DFT results

Calculations on monoclinic Cu2Sn2Te3 (P2_1/c) (at 4 GPa) with PBEsol yield an atomic volume of 22 Å³/atom.
Calculations on orthorhombic MnFe5PtCo (Amm2) with MACE-MPA-0 (machine-learned potential) yield a G_VRH of 68.15 GPa, a Hill-averaged Young's modulus of 181.3 GPa, a Poisson's ratio from the Hill-averaged bulk and shear moduli of 0.331, a longitudinal sound speed in the polycrystalline material of 5.257 km/s, an isotropic aggregate VS of 2.645 km/s and an elastic Debye temperature θD of 380.2 K.
With LDA, we obtain for Zr2Si2CGe3 (Cmm2) (remark: doubtful: it includes the strain energy of another functional's geometry) an E_form of 0.1 eV/atom.
Calculations on hexagonal MoAu5 (P-62m) (-1% biaxial strain in the (0001) plane) with r2SCAN yield a theoretical energy gap of 0.0 eV.